[a learned potential, on slabs that it relaxed and DFT didn't] wurtzite zinc oxide [#186]: ⟨γ⟩_Wulff (MLIP-relaxed slabs, not DFT-relaxed) = 1.49 J m-2, fractional contribution of the dominant facet family to the Wulff surface area, using MLFF-relaxed rather than DFT-relaxed slabs = 35 %, flatness of the equilibrium crystal shape from slabs relaxed with a machine-learning potential rather than DFT = 1, equilibrium crystal shape (ECS) elongation from MLFF-relaxed slabs without DFT relaxation = 1.62, Wulff particle sphericity Ψ (surface slabs relaxed by a machine-learning force field, not DFT) = 0.93
[DFT (r2SCAN)] orthorhombic CsNiAs(101) surface [#62]: work function Φ = 1.77 eV
[VASP (PBEsol)] silicon–germanium with 16% germanium content, grown at 900 °C and doped with aluminum to 10^19.97 atoms/cm³: common logarithm of the number of holes per cubic centimeter = 19.97, log10 of the compensating charge concentration in cm⁻³ = 15.69, log10 of the solubility limit in cm⁻³ = 19.41, dopant supersaturation = 0.160 eV
[DFT (r2SCAN)] BaPa2Ir3 [Cmcm]: calculated density = 12.47 g cm⁻³, cohesive energy per atom = 6.78 eV per atom, density of states at the Fermi level = 0.711 per eV per atom
[DFT (r2SCAN)] orthorhombic Mg4Rh3PtGa [#38]: calculated density = 8.14 g cm⁻³, ΔE vs. competing phases = 27 meV per atom, cohesive energy per atom = 4.18 eV per atom, density of states at the Fermi level = 0.28 per eV per atom
[DFT (r2SCAN)] BaPdH [Cmcm]: volume = 20.4 Å³ per atom
[DFT (r2SCAN)] tetragonal Rb2MgSiTe4 [#121]: ΔEf = -0.89 eV per atom
[r2SCAN+rVV10] orthorhombic PdS6Cl2(010) surface [#64]: E_vac − E_VBM (semilocal DFT) = 6.72 eV, electron affinity (semilocal DFT) = 5.80 eV
[a learned potential (on structures that it relaxed and DFT didn't)] KBaCa2Sb2F [Cmcm], ion: Ca, by: vacancy, directions: 1: vacancy-mediated Ca migration barrier (MLIP) = 0.31 eV
[ΔSCF r2SCAN] NV⁻ in diamond (ε = (+2, +2, +2)%): zero-phonon energy E_ZPL = 1.688 eV
[DFT (r2SCAN)] tetragonal AcRh2Ge2 [#139]: ΔEf = -0.91 eV per atom
[VASP (PBEsol)] BAs (dopant: Be, doping density: 10^19.05/cm³, growth: 900 °C at anion share 1) (remark: in holes, at the solubility limit): log₁₀(doping limit/cm⁻³) = 19.87
[DFT (r2SCAN)] tetragonal NpPd2Si2 [#139]: maximum magnetic moment on an individual atom = 3.72 μB, magnetic polarization J = 0.00 T, magnitude of the spin polarization at the Fermi level = 0.0 %, energy by which FM order is favored over the best competing order = -27 meV per magnetic atom
[DFT (LDA)] ZrTa6B14 [P6/m], compare: mixture: volume V calculated within the local density approximation (LDA) = 8.98 Å³ per atom, LDA-calculated formation enthalpy ΔHf at 0 K = -0.775 eV per atom
[our DFT code (r2SCAN)] 4H-SiC grown at T = 2200 °C with anion share 0.8 and doped with Al to 10^20.15 cm^-3: common logarithm of the number of holes per cubic centimeter = 19.66, log10 of the solubility limit in cm⁻³ = 20.62, dopant supersaturation = -0.506 eV
[DFT (r2SCAN)] PtSi53 [F-43m]: net magnetic moment μ = 0.00 μB per atom